Simulation summary

At the r2SCAN level, a neutral Ca self-interstitial (Caᵢ) in tetragonal Ca₃MgIn₁₂ in P4/mmm (32-atom host supercell) shows a DOS near E_F (about ±0.4 eV) of 0.428 states/eV per atom.
According to HSE06, a neutral Se vacancy (site 1 of 4) in Cd5HgSe4Te2 in Cm (36-atom cell, from the pure elements) has a formation energy E_f of 2.94 eV.
According to LDA, orthorhombic Co₂Si has a DOS near E_F (about ±0.4 eV) of 1.011 states/eV per atom, a spin polarization P close to the Fermi level of -8.29 % and a largest on-site spin moment of 0.367 μB.
According to r2SCAN, monoclinic ordered Zr₀.₅Ti₀.₅S₂ in P2/m has a computed E_gap of 0.57 eV.
At the r2SCAN level, trigonal Sr₃Al₃Ge₂NbO₁₄ in P321 shows a formation energy of -3.00 eV atom⁻¹.
According to r2SCAN, the neutral Au vacancy (V_Au) in rhombohedral Mg₄RhPd₂Au in R3̄m (32-atom host supercell) (remark: doubtful: the result may have an error that comes from the set-up or the analysis) has a mean outward displacement of first-shell atoms from the defect site of -0.015 Å.
At the OFR2 level, monoclinic Co₂Ni₂IrAl₅ in C2/m (remark: doubtful: it includes the strain energy of another functional's geometry) shows an excess enthalpy over a mechanical mixture of C2/m Co₂Ni₃Al₅ and C2/m Co₂Ir₃Al₅ of 4.445 meV atom⁻¹.
At the HSE06+D3(BJ) level, trigonal In₃Ga₂₁Te₁₀Br₂S₁₂ in P3 (well-separated dopants) (remark: doubtful: it includes the strain energy of another functional's geometry) shows a pair interaction energy E_int (negative values indicate attraction) of 0.101 eV.
According to HSE06, the (010) surface of Hf2N in Pnnm (13.6 Å film) (remark: doubtful: it includes the strain energy of another functional's geometry) has a surface energy of 2.67 J/m^2.
At the BLYP level, CaPd4Al6 in P-6m2 shows a DOS near E_F (about ±0.4 eV) of 0.349 states/eV per atom.
At the PET-OMat-S (machine-learned potential) level, a (001) slab of monoclinic Rh₅NiIn₆ in P2/m (thickness t = 20.5 Å) shows a surface energy of 0.94 J/m^2.
At the PBEsol level, a thin (001)-oriented layer of LiInF₃ (thickness ≈ 13 Å, indices referred to the ordered cell, Al substituted for the outermost In) shows a WF of 4.57 eV.